We ran r2SCAN shifted to the HSE06 gap on tetragonal potassium gold oxide (K₇Au₃O₂) (I4/mmm) and found that its long-wavelength refractive index is 2.02, its ε_inf is 4.09, its 589 nm refractive index is 2.23, its long-wavelength Δn is 0.034, its birefringence at 589 nm is 0.141 and its direct absorption edge (α = 1 μm⁻¹) is 1.64 eV.
When Li2Mg(SeO3)2 (P-3) is calculated with r2SCAN+rVV10 shifted to the HSE06 gap, the long-wavelength refractive index is 1.74, the ε_inf is 3.02, the 589 nm refractive index is 1.76, the long-wavelength Δn is 0.128, the birefringence at 589 nm is 0.137 and the Abbe number is 43.
When Ba3RhO5 (P4/mbm) is calculated with r2SCAN shifted to the HSE06 gap, the long-wavelength refractive index is 2.46, the ε_inf is 6.07, the 589 nm refractive index is 2.33, the long-wavelength Δn is 0.198, the birefringence at 589 nm is 0.434 and the direct absorption edge (α = 1 μm⁻¹) is 1.23 eV.
We ran r2SCAN+rVV10 shifted to the HSE06 gap on orthorhombic TbSeI (Pmmn) and found that its long-wavelength refractive index is 2.29, its ε_inf is 5.25, its 589 nm refractive index is 2.44, its long-wavelength Δn is 0.105, its birefringence at 589 nm is 0.155 and its Abbe number is 11.
When cubic Cs₂SbBr₆Cl (Fm3̄m) is calculated with r2SCAN+rVV10 shifted to the HSE06 gap, the long-wavelength refractive index is 2.49, the ε_inf is 6.19, the 589 nm refractive index is 2.43, the direct absorption edge (α = 1 μm⁻¹) is 1.66 eV, the calculated energy difference ΔE (absorption onset minus band gap) is 0.81 eV and the direct absorption edge (α = 10 μm⁻¹) is 1.79 eV.
When monoclinic C₁₁H₁₂O₄ (Cc) is calculated with r2SCAN+rVV10 shifted to the HSE06 gap, the long-wavelength refractive index is 1.72, the ε_inf is 2.97, the 589 nm refractive index is 1.76, the long-wavelength Δn is 0.260, the birefringence at 589 nm is 0.295 and the Abbe number is 27.
We ran r2SCAN shifted to the HSE06 gap on monoclinic barium ruthenium oxide (Ba₂Ru₃O₁₀) (C2/m) and found that its long-wavelength refractive index is 2.87, its ε_inf is 8.23, its 589 nm refractive index is 3.43, its long-wavelength Δn is 0.496, its birefringence at 589 nm is 1.222 and its direct absorption edge (α = 1 μm⁻¹) is 1.49 eV.
We ran r2SCAN shifted to the HSE06 gap on triclinic zinc niobium fluoride (ZnNbF₆) (P1̄) and found that its long-wavelength refractive index is 1.55, its ε_inf is 2.40, its 589 nm refractive index is 1.59, its long-wavelength Δn is 0.018, its birefringence at 589 nm is 0.040 and its direct absorption edge (α = 1 μm⁻¹) is 2.34 eV.
When trigonal rubidium strontium bismuth bromide (RbSrBiBr₆) (P3̄1c) is calculated with r2SCAN shifted to the HSE06 gap+SOC, the long-wavelength refractive index is 1.90, the ε_inf is 3.62, the 589 nm refractive index is 2.00, the long-wavelength Δn is 0.011, the birefringence at 589 nm is 0.013 and the Abbe number is 11.
We ran r2SCAN shifted to the HSE06 gap on tetragonal europium iridium hydride (Eu₂IrH₅) (I4mm) and found that its long-wavelength refractive index is 3.17, its ε_inf is 10.1, its 589 nm refractive index is 2.55, its long-wavelength Δn is 0.027, its birefringence at 589 nm is 0.191 and its direct absorption edge (α = 1 μm⁻¹) is 1.06 eV.
We ran r2SCAN+rVV10 shifted to the HSE06 gap on triclinic C₁₅H₁₁NOS₂ (P1̄) and found that its long-wavelength refractive index is 1.93, its ε_inf is 3.74, its 589 nm refractive index is 2.04, its long-wavelength Δn is 0.553, its birefringence at 589 nm is 0.696 and its Abbe number is 9.7.
When tetragonal calcium copper oxide (CaCu₂O₄) (I4₁/a) is calculated with r2SCAN shifted to the HSE06 gap, the long-wavelength refractive index is 2.57, the ε_inf is 6.60, the 589 nm refractive index is 2.90, the long-wavelength Δn is 0.542, the birefringence at 589 nm is 0.724 and the direct absorption edge (α = 1 μm⁻¹) is 2.47 eV.